Calculations on the complex formed by an aluminum atom occupying a gallium lattice site and a gallium monovacancy in α-gallium nitride (charge -1, C1 symmetry) with HSE06 at r²SCAN's lattice yield a bond length Al-N (the shortest at the defect) of 1.808 Å.